First-principles data

Crystal  Symmetry  Case  Method  Remark  Result
AuCu3-type Tl₃Yb (111) surface  -  10.9-Å-thick slab  DFT-PBEsol  doubtful  average DOS within approximately ±0.2 eV of the Fermi level 0.695 states/eV per atom
Ru₅VTa₂ (100) surface  Pbam, No. 55  13.3-Å-thick slab  hybrid DFT (HSE06)  -  average DOS within approximately ±0.2 eV of the Fermi level 0.333 states/eV per atom
GaZnMg (110) surface  C2/m, No. 12  11.1-Å-thick slab  DFT (LDA)  doubtful  average DOS within approximately ±0.2 eV of the Fermi level 0.345 states/eV per atom
GaZr₂N (112̄0) surface  R3m, No. 160  4.8-Å-thick slab  DFT-PBEsol  -  average DOS within approximately ±0.2 eV of the Fermi level 0.648 states/eV per atom
YScPd4Sn2  R-3m  (11-20) surface, 11.6 Å film  DFT-PBEsol  -  average DOS within approximately ±0.2 eV of the Fermi level 0.498 states/eV per atom
Zr₈La (001) surface  I4/mmm, No. 139  6.8-Å-thick slab  r2SCAN+SOC  -  average DOS within approximately ±0.2 eV of the Fermi level 1.723 states/eV per atom
SnPt₂MgSr (100) surface  I4̄m2, No. 119  6.5-Å-thick slab  r2SCAN+D3(BJ)+SOC  -  average DOS within approximately ±0.2 eV of the Fermi level 0.505 states/eV per atom
CoNiAs  F-43m  (110) surface, 9.5 Å film  r2SCAN+rVV10  -  average DOS within approximately ±0.2 eV of the Fermi level 0.625 states/eV per atom
PuIn  P4/mmm  (110) surface, 11.0 Å film  DFT-PBEsol  -  average DOS within approximately ±0.2 eV of the Fermi level 3.249 states/eV per atom; spin polarization around the Fermi energy 81.99 %; maximum site-projected spin moment 5.215 μ_B
PtPd2Cu  Cmcm  (110) surface, 10.8 Å film  DFT (r2SCAN)  doubtful  average DOS within approximately ±0.2 eV of the Fermi level 1.294 states/eV per atom
Ni₃Pt₄Fe₂ (110) surface  C2/m, No. 12  10.2-Å-thick slab  hybrid DFT (HSE06)  -  average DOS within approximately ±0.2 eV of the Fermi level 0.311 states/eV per atom; spin polarization around the Fermi energy -34.80 %; maximum site-projected spin moment 3.654 μ_B
NbScGe (001) surface  P4/nmm, No. 129  22.1-Å-thick slab  r2SCAN+SOC  -  average DOS within approximately ±0.2 eV of the Fermi level 0.870 states/eV per atom
RhRuMgSi (110) surface  F4̄3m, No. 216  8.4-Å-thick slab  DFT (r2SCAN)  doubtful  average DOS within approximately ±0.2 eV of the Fermi level 0.508 states/eV per atom
Al₂CuIrRu₂ (101) surface  P4/mmm, No. 123  8.4-Å-thick slab  DFT-PBEsol  -  average DOS within approximately ±0.2 eV of the Fermi level 1.026 states/eV per atom
Sc2GeN  P63/mmc  (11-20) surface, 8.0 Å film  hybrid DFT (HSE06)  -  average DOS within approximately ±0.2 eV of the Fermi level 0.497 states/eV per atom
BaCu2In  R-3m  (11-20) surface, 9.0 Å film  HISS+SOC  -  average DOS within approximately ±0.2 eV of the Fermi level 0.507 states/eV per atom
CoNbSi (001) surface  P4/nmm, No. 129  18.5-Å-thick slab  DFT (r2SCAN)  -  average DOS within approximately ±0.2 eV of the Fermi level 0.439 states/eV per atom
HfTiCu3  P4/nmm  (100) surface, 9.5 Å film  DFT-PBEsol  -  average DOS within approximately ±0.2 eV of the Fermi level 0.711 states/eV per atom
MnV₂Ti₂  I4/mmm, No. 139  -  WC  -  average DOS within approximately ±0.2 eV of the Fermi level 1.202 states/eV per atom
AlZn₂CaSi  Imm2, No. 44  -  DFT-PBEsol  -  average DOS within approximately ±0.2 eV of the Fermi level 0.200 states/eV per atom; GH 55.33 GPa; isotropic Young's modulus in the Voigt–Reuss–Hill (VRH) scheme 132.8 GPa; Poisson's ratio from the Hill-averaged bulk and shear moduli 0.201; longitudinal sound velocity vl (polycrystalline) 5.933 km/s; polycrystalline shear wave velocity 3.631 km/s
Sn3CuO4  Amm2  sheet, 2 layers  DFT (LDA)  -  average DOS within approximately ±0.2 eV of the Fermi level 0.202 states/eV per atom
Ni₈Co₃ (100) surface  C2/m, No. 12  7.5-Å-thick slab  DFT-PBEsol  -  average DOS within approximately ±0.2 eV of the Fermi level 1.324 states/eV per atom; spin polarization around the Fermi energy -74.68 %; maximum site-projected spin moment 1.875 μ_B
MgScRhPd  F-43m  (110) surface, 11.2 Å film  hybrid DFT (HSE06)  -  average DOS within approximately ±0.2 eV of the Fermi level 0.348 states/eV per atom
CuNi (001) surface  C2/m, No. 12  12.7-Å-thick slab  DFT (r2SCAN)  -  average DOS within approximately ±0.2 eV of the Fermi level 0.919 states/eV per atom; maximum site-projected spin moment 0.630 μ_B
Ti₄O₅  I4/m, No. 87  -  MS0  -  average DOS within approximately ±0.2 eV of the Fermi level 0.414 states/eV per atom
Sc3Ga  -  (10-10) film, about 11 Å thick, with Fe for the outermost Sc  DFT-PBEsol  -  average DOS within approximately ±0.2 eV of the Fermi level 1.161 states/eV per atom; spin polarization around the Fermi energy -7.13 %; maximum site-projected spin moment 2.576 μ_B
CrW₄V₅ (110) surface  P4/mmm, No. 123  8.5-Å-thick slab  hybrid DFT (HSE06)  -  average DOS within approximately ±0.2 eV of the Fermi level 0.659 states/eV per atom
Mg4Sc3Ag  P4/mmm  (110) surface, 7.4 Å film  DFT-PBEsol  -  average DOS within approximately ±0.2 eV of the Fermi level 1.187 states/eV per atom
CoRuSc₄ (100) surface  I422, No. 97  12.5-Å-thick slab  DFT (r2SCAN)  -  average DOS within approximately ±0.2 eV of the Fermi level 0.750 states/eV per atom
IrHf₂Si₂  -  slab cut parallel to the (100) plane, with a thickness of about 8 Å, orientation given in the ordered crystal's own axes  hybrid DFT (HSE06)  -  average DOS within approximately ±0.2 eV of the Fermi level 0.544 states/eV per atom
CrAgTe₂ (101̄0) surface  R3̄m, No. 166  5.7-Å-thick slab  hybrid DFT (HSE06)  -  average DOS within approximately ±0.2 eV of the Fermi level 0.227 states/eV per atom; spin polarization around the Fermi energy 41.36 %; maximum site-projected spin moment 3.914 μ_B
cobalt sesquiselenide  -  slab cut parallel to the (0001) plane, ca. 10 Å thick, outermost cobalt exchanged for iron  hybrid DFT (HSE06)  doubtful: the cells may differ in a second way, such as a distortion that only some of them made, so their differences needn't come from the stated change  average DOS within approximately ±0.2 eV of the Fermi level 0.208 states/eV per atom